## (100) cubic Al5Se8 surface (space group F-43m, No. 216)
r2SCAN+rVV10 results
γ_surf: 0.24 J/m2

## (001) orthorhombic Cu16Cd7CoSn8Te16S16 surface (space group Fmm2, No. 42)
r2SCAN+rVV10 results
γ_surf: 0.65 J/m2

## (101) tetragonal Lu2Ag2Sn surface (space group P4/mbm, No. 127)
r²SCAN results
γ_surf: 1.18 J/m2

## Ca2ZnO3 (space group Cmc21), (001) surface
r²SCAN results
remark: may be polar
γ_surf: 0.77 J/m2

## PbBi2S4 (space group R-3m), (0001) surface
r2SCAN+rVV10 results
γ_surf: 0.14 J/m2

## (101) tetragonal CaZr2Ir2 surface (space group I4/mmm, No. 139)
r²SCAN results
γ_surf: 1.52 J/m2

## (121) orthorhombic Ti4Mo2Si5 surface (space group Ibam, No. 72)
r²SCAN results
γ_surf: 2.19 J/m2

## (0001) trigonal Mg2In2S5 surface (space group P-3m1, No. 164)
r2SCAN+rVV10 results
γ_surf: 0.13 J/m2

## (0001) trigonal Fe3AlSi2 surface (space group P-3m1, No. 164), spin polarisation off
r²SCAN results
γ_surf: 2.84 J/m2

## (081) orthorhombic Mg5Zn6 surface (space group Cmmm, No. 65)
r²SCAN results
γ_surf: 0.82 J/m2

## Cu8Mg4Ge4Te15Cl (space group Cm), (100) surface
r²SCAN results
γ_surf: 0.31 J/m2

## Mg3Rh3Ga (space group Cmmm), (110) surface
LDA results
γ_surf: 1.53 J/m2